carbon dangling bond (three silicon neighbors) with added chlorine near the interface between SiO2 and the polar faces of 4H-SiC, interface 2 (SiO2 on the carbon face, (000-1), of 4H-SiC), 0.9 Å into the 4H-SiC; HISS (remark: one site in one model; shallow levels aren't counted; a lower structure may be missing); energetically favored charge state across the whole 4H-SiC bandgap: 0.00 e